Computed values

[r²SCAN] InGaZnO4 (amorphous, low density, 5.53 g/cm³), O atom (bonded to 2 In and 2 Ga at 1.88 to 2.34 Å), no defects, quench #3 (remark: such values missed their lab check; a learned potential made the glass; the sign means little, as η is near 1): C_Q(¹⁷O) = 1.65 MHz, quadrupole asymmetry parameter η = 0.98